DFT results

1L GeSe/Au (100) interface by r2SCAN+rVV10 with HSE06 band edges (remark: this method failed a lab check: a barrier's change between two contacts, against spectra) -> Schottky barrier to the conduction band 0.957 eV, Schottky barrier to the valence band 0.913 eV
Cr(110) on AlF3(11−20) (rhombohedral trifluoride structure) by r2SCAN+rVV10 with HSE06 band edges -> Schottky barrier to the conduction band 3.33 eV
hexagonal C (0001) deposited on MgO (100), lattice match 2 by r2SCAN+rVV10 with HSE06 band edges (remark: this method failed a lab check: a barrier's change between two metals on one substrate) -> Schottky barrier to the conduction band 4.74 eV, Schottky barrier to the valence band 1.95 eV
Gd on InAs(110) by r2SCAN with HSE06 band edges (remark: this method failed a lab check: a barrier's change between two contacts on one III–V crystal; this method failed a lab check: a barrier's change between two nitrides or other such compounds on Si or Ge; 4f levels left out) -> Schottky barrier to the conduction band -0.539 eV, Schottky barrier to the valence band 0.788 eV
Pmmn Cu3Sn(001) on Pnma Sr2Sn(001) by r2SCAN+rVV10 with HSE06 band edges (remark: this method failed a lab check: a barrier's change between two metals on one substrate) -> Schottky barrier to the conduction band 0.557 eV, Schottky barrier to the valence band -0.0290 eV
monolayer SnSe2 on Hf(10-10) by r2SCAN+rVV10 with HSE06 band edges (remark: the sheet didn't stay whole; this method failed a lab check: a barrier's change between two contacts, against spectra) -> Schottky barrier to the conduction band 0.665 eV, Schottky barrier to the valence band 0.770 eV
Zr/Si (001) contact by r2SCAN with HSE06 band edges -> Schottky barrier to the conduction band -0.0223 eV, Schottky barrier to the valence band 1.14 eV; vs experiment: Zr on Si: Schottky barrier for electrons = 0.55 eV (n-type; contact is a silicide of the listed metal), Schottky barrier for holes = 0.55 eV ((111) face, p-type, polycrystalline contact, photoresponse)
Sc3Si5/Ge (110) contact by r2SCAN with HSE06 band edges -> Schottky barrier to the conduction band 0.263 eV, Schottky barrier to the valence band 0.389 eV
CuAl (11-2) deposited on RbI (100) by r2SCAN+rVV10 with HSE06 band edges (remark: this method failed a lab check: a barrier's change between two metals on one substrate) -> Schottky barrier to the conduction band 1.64 eV, Schottky barrier to the valence band 2.96 eV
WSi2 (001) deposited on AlGaN2 (010) [wurtzite (10-10)] by r2SCAN+rVV10 with HSE06 band edges (remark: this method failed a lab check: a barrier's change between two metals on one substrate) -> Schottky barrier to the conduction band 1.64 eV, Schottky barrier to the valence band 2.75 eV
1L WSi2N4/PdBi2 interface by r2SCAN+rVV10 with HSE06 band edges (remark: this method failed a lab check: a barrier's change between two contacts, against spectra) -> Schottky barrier to the conduction band 0.720 eV, Schottky barrier to the valence band 1.97 eV
La/SiGe (001) contact by r2SCAN with HSE06 band edges -> Schottky barrier to the conduction band 0.471 eV, Schottky barrier to the valence band 0.564 eV
NbRh3 (100) deposited on BaCu2S2 (001) by r2SCAN+rVV10 with HSE06 band edges (remark: this method failed a lab check: a barrier's change between two metals on one substrate) -> Schottky barrier to the conduction band 1.04 eV, Schottky barrier to the valence band 0.994 eV
ZnF2 (100)–Sb (0001) interface by r2SCAN+rVV10 with HSE06 band edges -> Schottky barrier to the conduction band 0.671 eV
1L HfSe2/TiS2 interface by r2SCAN+rVV10 with HSE06 band edges (remark: this method failed a lab check: a barrier's change between two contacts, against spectra) -> Schottky barrier to the conduction band 1.04 eV, Schottky barrier to the valence band 0.0951 eV
TbTe (100) deposited on MnO (100) by r2SCAN+rVV10 with HSE06 band edges (remark: this method failed a lab check: a barrier's change between two metals on one substrate; 4f levels left out) -> Schottky barrier to the conduction band 0.118 eV, Schottky barrier to the valence band 2.89 eV
1L WSSe (S side down)/Nb2CS2 interface by r2SCAN+rVV10 with HSE06 band edges (remark: this method failed a lab check: a barrier's change between two contacts, against spectra) -> Schottky barrier to the conduction band 1.49 eV, Schottky barrier to the valence band 0.441 eV
TaP (001) deposited on Ag2O (100) by r2SCAN+rVV10 with HSE06 band edges (remark: this method failed a lab check: a barrier's change between two metals on one substrate) -> Schottky barrier to the conduction band -0.0654 eV, Schottky barrier to the valence band 1.10 eV
Hf2Ge (211) deposited on RbYS2 (0001) by r2SCAN+rVV10 with HSE06 band edges (remark: this method failed a lab check: a barrier's change between two metals on one substrate) -> Schottky barrier to the conduction band 2.90 eV, Schottky barrier to the valence band 0.320 eV
Hf-terminated SrHfO3 (101)–TiAl (101) interface by r2SCAN+rVV10 with HSE06 band edges -> Schottky barrier to the conduction band 1.78 eV
FeCo (110) deposited on SrCN2 (01-12) by r2SCAN+rVV10 with HSE06 band edges (remark: this method failed a lab check: a barrier's change between two metals on one substrate) -> Schottky barrier to the conduction band 1.78 eV, Schottky barrier to the valence band 2.62 eV
P63/mmc Zr3Al3C5(0001) on Pm-3m Mg3NF3(100) by r2SCAN+rVV10 with HSE06 band edges (remark: this method failed a lab check: a barrier's change between two metals on one substrate) -> Schottky barrier to the conduction band 3.35 eV, Schottky barrier to the valence band 2.13 eV
Sc(0001) on YF3(010) (β-YF3 structure) by r2SCAN+rVV10 with HSE06 band edges -> Schottky barrier to the conduction band 2.70 eV
baddeleyite-type HfO2 (001)–Mo (110) interface by r2SCAN+rVV10 with HSE06 band edges -> Schottky barrier to the conduction band 1.54 eV
Pt (111) deposited on MgSiN2 (100) by r2SCAN+rVV10 with HSE06 band edges (remark: this method failed a lab check: a barrier's change between two metals on one substrate) -> Schottky barrier to the conduction band 3.57 eV, Schottky barrier to the valence band 2.02 eV
P-6m2 MoP(10-10) on Pnma BeAl2O4(010) by r2SCAN+rVV10 with HSE06 band edges (remark: this method failed a lab check: a barrier's change between two metals on one substrate) -> Schottky barrier to the conduction band 3.64 eV, Schottky barrier to the valence band 4.77 eV
Cmcm YSi(001) on Fm-3m K2Pt(110) by r2SCAN+rVV10 with HSE06 band edges (remark: this method failed a lab check: a barrier's change between two metals on one substrate) -> Schottky barrier to the conduction band 0.349 eV, Schottky barrier to the valence band 1.48 eV
In (110) deposited on CdAs2O6 (10-12) by r2SCAN+rVV10 with HSE06 band edges (remark: this method failed a lab check: a barrier's change between two metals on one substrate) -> Schottky barrier to the conduction band 0.506 eV, Schottky barrier to the valence band 3.72 eV
Pm-3m CuAu3(100) on P4mm BaTiO3(100) by r2SCAN+rVV10 with HSE06 band edges (remark: this method failed a lab check: a barrier's change between two metals on one substrate) -> Schottky barrier to the conduction band 0.151 eV, Schottky barrier to the valence band 3.13 eV
corundum-type Ga2O3 (0001)–W (110) interface by r2SCAN+rVV10 with HSE06 band edges -> Schottky barrier to the conduction band 1.19 eV; vs experiment: W on Ga2O3 (β): Schottky barrier for electrons = 0.91 eV (n-type, doping 5-8E18 per cm3, e-beam evaporated contact, ideality factor 1.40, I-V)
Pbcn W2C(101) on R-3m GaGeTe(0001) by r2SCAN+rVV10 with HSE06 band edges (remark: this method failed a lab check: a barrier's change between two metals on one substrate) -> Schottky barrier to the conduction band 0.639 eV, Schottky barrier to the valence band 0.165 eV
MgAg (100) deposited on NiSi3P4 (100) by r2SCAN+rVV10 with HSE06 band edges (remark: this method failed a lab check: a barrier's change between two metals on one substrate) -> Schottky barrier to the conduction band 0.573 eV, Schottky barrier to the valence band 0.340 eV